[GGA-PBEsol] LaPtIn (P-62m), r2SCAN structure: mean Fermi velocity = 3.85 ×10⁵ m/s
[HISS] O-O dimer formed by self-trapped holes (peroxide, defect charge +2) in an amorphous oxide with cation ratio In:Ga:Zn = 2:1:3, mean over sites at the top of the valence band (remark: a learned potential made the glass; not checked against measurements, and a related check on crystals missed): transition level below conduction band (+2/0) = 1.88 eV, transition level above valence band (+2/0) = 1.24 eV
[optB88-vdW//r2SCAN+rVV10] amorphous Al₂O₃ with 7.2 OH/nm², reaction SiH3Me → SiH2Me* + H* (SiH3Me = methylsilane), 1.11 nm² cell (remark: r2SCAN+rVV10 missed its lab check on barriers; includes a surface proton's move; one patch of a glass that a learned potential made; the slab has a lower form): activation barrier (from the adsorbed state) = 1.06 eV
[r2SCAN+rVV10] (110)-oriented silicon with hydrogen surface termination outside the reaction site, band of the Si-H stretch of SiH bonded to three Si (one mode per cell) at the reacting site after the step NH3(g) → NH2* + H* (at two bonded surface atoms (bare Si and bare Si)), 1.3 nm² cell (remark: the product may have lower forms): harmonic wavenumber = 2145 cm-1, anharmonic wavenumber (Morse estimate) = 2065 cm-1, harmonic wavenumber with D in place of H = 1542 cm-1
[r²SCAN] monoclinic HfO₂, Ca_Hf, charge -2: displacement of Ca from the lattice site = 0.05 Å
[GGA-PBEsol] polar orthorhombic (Pca21) HfO2 with Cr on 6.25% of the cation sites and compensating vacancies on 1.56% of the O sites, stress-free, one quasi-random Hf30Cr2O63 cell, single domain, axis 1 the long one and 3 along the polarization as counted from fluorite (remark: not checked against measurements): piezoelectric constant e33 = -1.38 C/m², piezoelectric constant e31 = -1.29 C/m², piezoelectric constant e32 = -1.20 C/m², piezoelectric constant e15 = -0.22 C/m², piezoelectric constant e24 = 0.57 C/m²
[HSE06 on r2SCAN geometries] AlN (P63mc), ordered alloy with Sc on 1 of 6 Al sites, wurtzite structure, neutral Al5ScN6 cell of symmetry P31m, in tension along [0001], other stresses relaxed (remark: not checked against measurements; earlier instabilities weren't tested): ideal tensile strength (estimated at r2SCAN's peak strain) = 36.5 GPa
[RPBE] B2 AlRu (remark: not checked against measurements): product ρλ of resistivity and mean free path (constant mean free path) = 5.72 ×10⁻¹⁶ Ω m²
[r2SCAN ΔSCF on r2SCAN+rVV10 geometries] clean a-InGaZnO₄ slab, N atom (bonded to 2 C and Zr) of intact adsorbed Zr(NMe2)4, coverage 0.86 per nm² (remark: its lab check passed, but had no case like this; one small patch, and a learned potential made the glass; partly dissociated, with a bond stretched by over 18%): core-level N 1s binding energy (from the vacuum level of the adsorbate-free surface, calibrated to one measured line) = 403.67 eV
[r²SCAN] near-interfacial H_i defect in an a-HfO₂/a-InGaZn₄O₇ stack, 1.1 Å into the amorphous InGaZn4O7 from interface 1, bonded to 1 O at charge +1, bonded to 1 Hf + 1 Zn at charge -1 (remark: one site in one model; one charge is only metastable; the same calculation in HSE06 missed its lab check): transition level above valence band of amorphous InGaZn4O7 (+1/-1) = 2.35 eV
[HSE06 on r2SCAN geometries] amorphous In-Zn oxide (In:Zn = 1:3), O atom (bonded to 1 In and 3 Zn; 3.89 Å from the defect) at an O vacancy (charge 0; the missing O was bonded to 1 In and 3 Zn; nearest metals Zn at 1.4 Å, Zn at 1.8 Å, In at 2.0 Å, Zn at 2.5 Å and Zn at 3.1 Å) (remark: such values missed their lab check; a learned potential made the glass; the structure isn't a minimum in HSE06): quadrupole coupling C_Q of ¹⁷O = 2.76 MHz
[optB88-vdW//rev-vdW-DF2] the reaction H2* + Cl* → HCl* + H* on Ru(0001) precovered with 6.9 Cl per nm², 1.02 nm² cell (remark: not checked against measurements; an adsorbed state may be short-lived): reaction energy (each species adsorbed separately) = 0.25 eV
[ωB97M-V without VV10//ωB97X-D3(BJ)] gaseous ZrF4(py), name: tetrafluoro(pyridine)zirconium: dipole moment = 7.52 D
[PBEsol + Landauer transport] Co substituting for Si at the Σ11 (113)[1-10] symmetric tilt grain boundary in fluorite CoSi2, 1.07 solute atoms per nm² (remark: the same calculation in r2SCAN missed its lab check on pure metals' clean boundaries; what a magnetic solute adds depends strongly on the functional; the functionals differ on the solute's moment; may not be converged; its magnetic state is unsure): specific resistance added to the clean boundary's = -0.24 fΩ m², specific resistance = 1.63 fΩ m², mean electron reflection probability = 56.9 %, Landauer conductance per area = 0.3490 ×10¹⁵ S/m²
[RPBE//rev-vdW-DF2] adsorbed NHN on W(110) (remark: the same calculation in rev-vdW-DF2 missed its lab check): formation energy (against NH3(g) and H2(g)) = 0.46 eV
[ωB97M-V//ωB97X-D3(BJ)] gaseous WCl4(OEt), name: tetrachloro(ethoxo)tungsten (remark: not checked against measurements): adiabatic electron affinity = 2.96 eV